Computed values

Crystal & Space group & Theory & Result \\
\hline
F$_5$Hg$_2$Tc & C2/m, no. 12 & r2SCAN & mean atomic spin moment of technetium including its induced spin density 3.2 μB \\
Ca$_3$In$_3$PdSi$_2$ & P$\bar{6}$2m, no. 189 & r2SCAN & unscreened plasma frequency 3.26 eV; rms band velocity at the Fermi level 5.93 ×10⁵ m/s; interconnect figure of merit ρλ 29.5 ×10⁻¹⁶ Ω m²; ω$_p$,min 3.19 eV; ω$_p$,max 3.37 eV; ρ × λ (best axis) 24.7 ×10⁻¹⁶ Ω m² \\
Pd$_8$ScTi$_2$ & C2/m, no. 12 & r2SCAN & CIELAB lightness 79; a* 1; CIE 1976 b* coordinate 0.00; C* (CIELAB color) 1 \\
F$_2$ORu & P2$_1$/c, no. 14 & r2SCAN & elastic constant C$_{44}$ 41.3 GPa; elastic constant C$_{55}$ 36.8 GPa; elastic constant C$_{66}$ 19.9 GPa; elastic constant C$_{15}$ 1.4 GPa; elastic constant C$_{25}$ 5.8 GPa; elastic constant C$_{35}$ 8.4 GPa \\
YZn2Al3 & C2/m & r2SCAN & small-sphere absorption in water over the 400–700 nm range 9.0 μm²/μm³; small-sphere absorption in water over the 700–1350 nm range 3.1 μm²/μm³ \\
Y2(SeO3)3 & P-1 & r2SCAN & elastic constant C$_{44}$ 24.1 GPa; elastic constant C$_{55}$ 22.7 GPa; elastic constant C$_{66}$ 13.2 GPa; elastic constant C$_{14}$ 2.7 GPa; elastic constant C$_{15}$ -4.4 GPa; elastic constant C$_{16}$ -1.5 GPa \\
CrNa$_3$O$_4$ & P2$_1$, no. 4 & r2SCAN+U & average Bader charge of Na 0.88 e; average Bader charge of Cr 2.09 e; average Bader charge of O -1.18 e \\
Ca$_2$Ge$_3$Zn$_2$ & Cmcm, no. 63 & r2SCAN & wavelength of the reflectance dip 620 nm; reflectance at the dip 49 % \\
H$_6$IrNaSr & F$\bar{4}$3m, no. 216 & r2SCAN shifted to the HSE06 gap & direct absorption onset at α = 10 μm⁻¹ 5.69 eV; direct optical absorption coefficient α at λ = 589 nm 0.00 per μm; η$_{max}$ of an ideal 0.5 μm thick solar cell (direct transitions only) 0.0 % \\
RbCu2TaSe4 & Ama2 & r2SCAN+rVV10 & modulus of elasticity in shear 12.1 GPa; Young's modulus of elasticity 31.6 GPa; Poisson ratio (ν) 0.30; ρ$_{calc}$ 5.67 g/cm^3; inverse volume compressibility 25.0 GPa; universal anisotropic index 2.2 \\
HfK$_3$S$_6$U$_2$ & C2/m, no. 12 & r2SCAN & DOS at the Fermi level (SOC included) 0.33 per eV per atom \\
P$_3$Sr$_2$U & C2/m, no. 12 & r2SCAN+rVV10 shifted to the HSE06 gap & refractive index at 589 nm in a direction 5° from the a axis 4.01; n(589 nm) nearly ⊥ ab 3.80; index of refraction along b at a wavelength of 589 nm 4.14 \\